triclinic Ba2Sn3PbO6 in P1; MACE-MPA-0 (machine-learned potential); formation enthalpy: -1.90 eV atom⁻¹
tetragonal Ta4NiCo in I422, +1.5% strain applied along the [001] axis; SevenNet-l3i5 (machine-learned potential); lowest zone-center optical phonon frequency (negative if imaginary): 73.35 1/cm
rhombohedral RaPdBr6 in R-3m, at the lattice parameters of RaPdCl6; HSE; computed band-gap energy: 0.61 eV
tetragonal AgHg2InS4 in I-42m; M06; computed band-gap energy: 1.50 eV
trigonal CaLaIr in P3m1; r²SCAN (remark: without LO-TO splitting); highest-frequency Γ mode without LO–TO splitting: 180 1/cm
tetragonal Ni2Cu2InSn in I4mm; vdW-DF2; density of states N(E) averaged over approximately EF ± 0.2 eV: 0.527 states/eV per atom
Ti2Se3 in R-3c, -0.5% biaxial strain in the (0001) plane; GFN1-xTB (tight binding) (remark: without LO-TO splitting); highest-frequency Γ mode without LO–TO splitting: 262 1/cm
tetragonal Ta2V in P4/nmm; r²SCAN; computed band-gap energy: 0.00 eV
tetragonal Sr2AgMg in P4/mmm; r²SCAN; formation enthalpy: -0.13 eV atom⁻¹
monoclinic Ti2H in C2/m; GGA-PBEsol (remark: doubtful: it relaxed to a cell whose proportions differ from the given one's by over 8%); resistivity–mean free path product in the basal plane: 5.839 10⁻¹⁶ Ω m²; ρλ figure of merit for c-axis transport: 5.399 10⁻¹⁶ Ω m²
monoclinic Sr2PtTeO6 in C2/m; r²SCAN; formation enthalpy: -1.97 eV atom⁻¹
rhombohedral Y2ZnGeO6 in R3; DFT-LDA; VRH shear modulus G: 62.42 GPa; polycrystalline Young's modulus (Hill): 163.1 GPa; C11: 310.1 GPa; C12: 169.5 GPa; C13: 83.48 GPa